Calculated properties

(0001) Pt3Zn2 surface (R-3m), film 10.6 angstroms in thickness | GGA-PBEsol | work function Φ 5.25 eV
(10-11) La3Y2 surface (R-3m), film 9.3 angstroms in thickness | HSE | work function Φ 3.09 eV
Al2Se3 (P3m1), isolated sheet, 3 layers thick | r2SCAN+rVV10 (remark: doubtful) | work function Φ 6.83 eV
Fe3Pt2Ni5 (P4/mmm), (110) surface, 3.7 Å film | GGA-PBEsol | work function Φ 5.03 eV
(0 0 1) bct Sn surface (I4/mmm), film 6.7 angstroms in thickness | optB86b-vdW (remark: doubtful) | work function Φ 4.10 eV [experiment: Sn (I41/amd): work function = 4.3 eV (clean surface)]
(1 1 0) IrNiCu2 surface (P4mm), film 9.2 angstroms in thickness | LDA | work function Φ 5.35 eV
CrCuAl (P4/nmm), (110) surface, 8.3 Å film | r²SCAN | work function Φ 4.92 eV
SrAgZn2In (Imm2), (100) surface, 8.7 Å film | GGA-PBEsol | work function Φ 3.44 eV
(0 0 1) Mn6Co5Pt surface (Immm), film 6.1 angstroms in thickness | HISS | work function Φ 4.10 eV
Pd4Au5, slab cut parallel to the (100) plane, ~8 Å thick ({110} of the parent cubic lattice) | HSE12s+SOC | work function Φ 5.06 eV
(11-20) Ba2AgSi surface (R3m), film 4.6 angstroms in thickness | HSE | work function Φ 2.43 eV
(1 0 0) Ni2HfGe2 surface (P4/nmm), film 5.6 angstroms in thickness | LDA | work function Φ 4.59 eV
(1 0 1) Ta4CoP surface (P4/mcc), film 3.8 angstroms in thickness | HSEsol | work function Φ 4.18 eV
(10-10) Ta2W surface (P-3m1), film 7.9 angstroms in thickness | TM | work function Φ 4.00 eV
(0 0 1) MoAl2 surface (Cmcm), film 7.3 angstroms in thickness | GGA-PBEsol | work function Φ 4.41 eV
(1 1 0) YScCu surface (I4mm), film 11.7 angstroms in thickness | r²SCAN | work function Φ 3.03 eV
PdAuIn2 (Fm-3m), (110) surface, 7.0 Å film | r2SCAN+rVV10 | work function Φ 4.55 eV
VMo, slab cut parallel to the (001) plane, ~12 Å thick ({100} of the parent cubic lattice), outermost Mo replaced by W | GGA-PBEsol | work function Φ 4.37 eV
SrAl, slab cut parallel to the (10-10) plane, thickness ~12 Å, Ga replacing the outermost Al atoms | r²SCAN | work function Φ 2.70 eV
FeCuO (P4/nmm), isolated sheet, 2 layers thick | HISS (remark: not the ground state; doubtful: this k-mesh is coarse for a metal) | work function Φ 4.44 eV
(1 1 0) ZnAl3 surface (P4/mmm), film 10.0 angstroms in thickness | WC | work function Φ 4.40 eV
(1 0 1) NiCu2Zn3 surface (P4/mmm), film 10.4 angstroms in thickness | vdW-DF3-opt1 | work function Φ 4.56 eV
(1 1 0) SrSc4Zn5 surface (P4/mmm), film 9.6 angstroms in thickness | r²SCAN | work function Φ 3.49 eV
(1 1 0) MoRh3Al2 surface (P4/mmm), film 4.0 angstroms in thickness | vdW-DF-cx | work function Φ 4.63 eV